{"formula": "methylated amorphous SiO₂ with 2.8 Si-CH₃/nm² and 1.4 OH/nm² (model of SiOCH)", "case": "reaction O-H* + SiH3(NSi2H6) → O-SiH3* + disilazane, surface cell area 1.45 nm², p = 10 Pa", "xc": "transition-state theory on r2SCAN+rVV10", "remark": "this method missed its lab check on sticking probabilities; one patch of a glass that a learned potential made; the slab may have a lower form", "Arrhenius activation energy of the reaction from the adsorbed state (250 °C) [eV]": 0.91, "log10 of the prefactor of the reaction from the adsorbed state in s⁻¹ (250 °C)": 11.3, "log10 of the rate constant of the reaction from the adsorbed state in s⁻¹ (250 °C)": 2.5, "log10 of the reverse rate constant in s⁻¹ (250 °C)": -1.6, "log10 of the reaction probability per collision (250 °C)": -10.2}
{"formula": "amorphous Si₃N₄, surface groups: 4.3 NH₂/nm² + 4.3 NH/nm²", "case": "reaction N-H* + MoF6 → N-MoF5* + HF at a full inhibitor layer of acetic acid (bound by AcOH + NH2* → C2H3O2* + NH3; 4.3 per nm²), less one molecule per cell,, surface cell area 1.16 nm², p = 10 Pa", "xc": "transition-state theory on optB88-vdW//r2SCAN+rVV10", "remark": "not checked against measurements; its edge-sharing tetrahedra may be unusually reactive; one patch of a glass that a learned potential made; the slab has a lower form; with estimated vibrations", "Arrhenius activation energy of the reaction from the adsorbed state (400 °C) [eV]": 1.22, "log10 of the rate constant of the reaction from the adsorbed state in s⁻¹ (400 °C)": 4.1, "log10 of the reverse rate constant in s⁻¹ (400 °C)": 2.4, "Arrhenius activation energy of desorption of the gaseous product (400 °C) [eV]": 0.38, "log10 of the rate constant of desorption of the gaseous product in s⁻¹ (400 °C)": 12.6, "log10 of the reaction probability per collision (400 °C)": -7.5}
{"formula": "amorphous HfO₂ surface with an OH density of 6.7 nm⁻²", "case": "reaction O-H* + MoO2Cl2 → O-MoO2Cl* + HCl at a full inhibitor layer of butanethiol (bound by BuSH + OH* → C4H9S* + H2O; 3.3 per nm²), less one molecule per cell,, surface cell area 1.19 nm², p = 10 Pa", "xc": "transition-state theory on optB88-vdW//r2SCAN+rVV10", "remark": "not checked against measurements; one patch of a glass that a learned potential made; with estimated vibrations", "Arrhenius activation energy of the reaction from the adsorbed state (400 °C) [eV]": 0.62, "log10 of the rate constant of the reaction from the adsorbed state in s⁻¹ (400 °C)": 8.6, "log10 of the reverse rate constant in s⁻¹ (400 °C)": 10.3, "Arrhenius activation energy of desorption of the gaseous product (400 °C) [eV]": 0.39, "log10 of the rate constant of desorption of the gaseous product in s⁻¹ (400 °C)": 12.8, "log10 of the reaction probability per collision (400 °C)": -0.8}
{"formula": "bare Ru(0001) surface", "case": "reaction HfCpCl3 → C5H4Cl3Hf* + H* (by C-H scission; HfCpCl3 = trichloro(cyclopentadienyl)hafnium) at a full inhibitor layer of aniline (bound by aniline → C6H6N* + ½ H2; 1.9 per nm²), surface cell area 1.57 nm², p = 10 Pa", "xc": "transition-state theory on r2SCAN+rVV10", "remark": "not checked against measurements; with estimated vibrations", "Arrhenius activation energy of the reaction from the adsorbed state (250 °C) [eV]": 1.01, "log10 of the prefactor of the reaction from the adsorbed state in s⁻¹ (250 °C)": 13.3, "log10 of the rate constant of the reaction from the adsorbed state in s⁻¹ (250 °C)": 3.6, "log10 of the reverse rate constant in s⁻¹ (250 °C)": 7.5, "log10 of the reaction probability per collision (250 °C)": 0.0}
{"formula": "amorphous Al₂O₃ surface with an OH density of 7.2 nm⁻²", "case": "reaction [C4H12NSi]* + Mo(C6H6)2 → [C4H12NSi]Mo(C6H6)* + C6H6 at a full inhibitor layer of bis(dimethylamino)dimethylsilane (bound by SiMe2(NMe2)2 + H* → SiC4H12N* + C2H7N; 1.8 per nm²), surface cell area 1.11 nm², p = 10 Pa", "xc": "transition-state theory on rev-vdW-DF2//r2SCAN+rVV10", "remark": "not checked against measurements; from a constrained structure, not a true saddle; one patch of a glass that a learned potential made; the slab has a lower form; the true top may be higher; with estimated vibrations", "Arrhenius activation energy of the reaction from the adsorbed state (250 °C) [eV]": 2.30, "log10 of the rate constant of the reaction from the adsorbed state in s⁻¹ (250 °C)": -8.7}
{"formula": "bare Mo(110) surface", "case": "reaction Ru(tmm)(CO)3 → C7H5O3Ru* + H* (by C-H scission; Ru(tmm)(CO)3 = tricarbonyl(trimethylenemethane)ruthenium) at a full inhibitor layer of ethanol (bound by EtOH → C2H5O* + ½ H2; 5.9 per nm²), surface cell area 1.54 nm², p = 10 Pa", "xc": "transition-state theory on rev-vdW-DF2//r2SCAN+rVV10", "remark": "not checked against measurements; an unconfirmed saddle; the inhibitors move aside, over an unknown barrier; with estimated vibrations", "Arrhenius activation energy of the reaction from the adsorbed state (250 °C) [eV]": 0.48, "log10 of the rate constant of the reaction from the adsorbed state in s⁻¹ (250 °C)": 6.0, "log10 of the reverse rate constant in s⁻¹ (250 °C)": 6.3, "log10 of the reaction probability per collision (250 °C)": -9.2}
{"formula": "bare TiN(100) surface", "case": "reaction Ru(C6H6)(chd) → Ru(chd)* + C6H6* (Ru(C6H6)(chd) = (benzene)(1,3-cyclohexadiene)ruthenium) at a full inhibitor layer of acetylacetone (enol) (bound by Hacac → C5H7O2* + ½ H2; 3.4 per nm²), less one molecule per cell,, surface cell area 1.78 nm², p = 10 Pa", "xc": "transition-state theory on r2SCAN+rVV10", "remark": "not checked against measurements; from a constrained structure, not a true saddle; its electronic state is in doubt; with estimated vibrations", "Arrhenius activation energy of the reaction from the adsorbed state (250 °C) [eV]": 1.40, "log10 of the prefactor of the reaction from the adsorbed state in s⁻¹ (250 °C)": 13.0, "log10 of the rate constant of the reaction from the adsorbed state in s⁻¹ (250 °C)": -0.5, "log10 of the forward rate per site in s⁻¹, ignoring the reverse reaction (250 °C)": -9.4}
{"formula": "bare Cu(111)", "case": "reaction Hf(OtBu)4 → Hf(OtBu)3* + OtBu* (Hf(OtBu)4 = tetrakis(tert-butoxo)hafnium), 1.48 nm² cell, gas at 10 Pa", "xc": "transition-state theory on r2SCAN+rVV10", "remark": "this method missed its lab check on sticking probabilities; crowded by its periodic images", "Arrhenius activation energy of the reaction from the adsorbed state (250 °C) [eV]": 0.58, "log10 of the prefactor of the reaction from the adsorbed state in s⁻¹ (250 °C)": 13.8, "log10 of the rate constant of the reaction from the adsorbed state in s⁻¹ (250 °C)": 8.2, "log10 of the reverse rate constant in s⁻¹ (250 °C)": 2.7, "log10 of the forward rate per site in s⁻¹, ignoring the reverse reaction (250 °C)": 4.0}